DFT results

Compound; Space group; Functional; Result
MnCo3Al2; P4/mmm; r2SCAN meta-GGA; "axial strain ε_a (%) at a volume strain of 1% 0.33; percentage lattice strain Δc/c at 1% volume dilatation 0.33"
Mg2ZnO3; P-3m1; r2SCAN meta-GGA; "axial strain ε_a (%) at a volume strain of 1% 0.34; percentage lattice strain Δc/c at 1% volume dilatation 0.33"
orthorhombic GeS; Pnma; r2SCAN+rVV10; "axial strain ε_a (%) at a volume strain of 1% 0.48; relative change in lattice constant b (%) for a volume expansion of 1% -0.03; percentage lattice strain Δc/c at 1% volume dilatation 0.55"
Sc₅Sb₄Te; I4/m, No. 87; r2SCAN+rVV10; "axial strain ε_a (%) at a volume strain of 1% 0.33; percentage lattice strain Δc/c at 1% volume dilatation 0.33"
ZrSn₂; Fddd, No. 70; r2SCAN meta-GGA; "axial strain ε_a (%) at a volume strain of 1% 0.39; relative change in lattice constant b (%) for a volume expansion of 1% 0.42; percentage lattice strain Δc/c at 1% volume dilatation 0.18"
Hf₂S; P6₃/mmc, No. 194; r2SCAN meta-GGA; "axial strain ε_a (%) at a volume strain of 1% 0.38; percentage lattice strain Δc/c at 1% volume dilatation 0.24"
Ca₂Bi₂O₇; Imma, No. 74; r2SCAN meta-GGA; "axial strain ε_a (%) at a volume strain of 1% 0.28; relative change in lattice constant b (%) for a volume expansion of 1% 0.34; percentage lattice strain Δc/c at 1% volume dilatation 0.38"
ThRh₂Si₂; I4/mmm, No. 139; r2SCAN meta-GGA; "axial strain ε_a (%) at a volume strain of 1% 0.33; percentage lattice strain Δc/c at 1% volume dilatation 0.33"
MnPtF₆; R-3, No. 148; r2SCAN+U; "axial strain ε_a (%) at a volume strain of 1% 0.55; percentage lattice strain Δc/c at 1% volume dilatation -0.11"
ZnS₂O₇; P-1, No. 2; r2SCAN meta-GGA; "axial strain ε_a (%) at a volume strain of 1% 0.25; relative change in lattice constant b (%) for a volume expansion of 1% 0.06; percentage lattice strain Δc/c at 1% volume dilatation 0.44"
Rb2O2H2SeCl4; Cmc21; r2SCAN meta-GGA; "axial strain ε_a (%) at a volume strain of 1% 0.41; relative change in lattice constant b (%) for a volume expansion of 1% 0.24; percentage lattice strain Δc/c at 1% volume dilatation 0.35"
MnGaSn; I4/mmm, No. 139; r2SCAN meta-GGA; "axial strain ε_a (%) at a volume strain of 1% 0.39; percentage lattice strain Δc/c at 1% volume dilatation 0.22"
stannite Cu2HgSnSe4; I-42m; r2SCAN meta-GGA; "axial strain ε_a (%) at a volume strain of 1% 0.33; percentage lattice strain Δc/c at 1% volume dilatation 0.34"
Ca2BiO4; Pbam; r2SCAN meta-GGA; "axial strain ε_a (%) at a volume strain of 1% 0.26; relative change in lattice constant b (%) for a volume expansion of 1% 0.51; percentage lattice strain Δc/c at 1% volume dilatation 0.23"
ScFeSi; Pnma; r2SCAN meta-GGA; "axial strain ε_a (%) at a volume strain of 1% 0.26; relative change in lattice constant b (%) for a volume expansion of 1% 0.45; percentage lattice strain Δc/c at 1% volume dilatation 0.30"
alpha-CuInSe₂; -; r2SCAN meta-GGA; "axial strain ε_a (%) at a volume strain of 1% 0.34; percentage lattice strain Δc/c at 1% volume dilatation 0.32"
Bi₂O₂(SO₃); P1, No. 1; r2SCAN meta-GGA; "axial strain ε_a (%) at a volume strain of 1% 0.33; relative change in lattice constant b (%) for a volume expansion of 1% 0.36; percentage lattice strain Δc/c at 1% volume dilatation 0.24"
MgAuGa; P-62m, No. 189; r2SCAN meta-GGA; "axial strain ε_a (%) at a volume strain of 1% 0.16; percentage lattice strain Δc/c at 1% volume dilatation 0.68"
CoNiSi₄; R-3m, No. 166; r2SCAN meta-GGA; "axial strain ε_a (%) at a volume strain of 1% 0.33; percentage lattice strain Δc/c at 1% volume dilatation 0.34"
BiNi₂BP₂O₁₀; P2₁/m, No. 11; r2SCAN+U; "axial strain ε_a (%) at a volume strain of 1% 0.38; relative change in lattice constant b (%) for a volume expansion of 1% 0.30; percentage lattice strain Δc/c at 1% volume dilatation 0.35"
MnFe₃Al₄; P4/mmm, No. 123; r2SCAN meta-GGA; "axial strain ε_a (%) at a volume strain of 1% 0.31; percentage lattice strain Δc/c at 1% volume dilatation 0.38"
Hf₅Al₃N; P6₃/mcm, No. 193; r2SCAN meta-GGA; "axial strain ε_a (%) at a volume strain of 1% 0.33; percentage lattice strain Δc/c at 1% volume dilatation 0.35"
BiMnVO5; P-1; r2SCAN+U; "axial strain ε_a (%) at a volume strain of 1% 0.33; relative change in lattice constant b (%) for a volume expansion of 1% 0.29; percentage lattice strain Δc/c at 1% volume dilatation 0.35"
YCo₄B₄; P4₂/nmc, No. 137; r2SCAN meta-GGA; "axial strain ε_a (%) at a volume strain of 1% 0.34; percentage lattice strain Δc/c at 1% volume dilatation 0.32"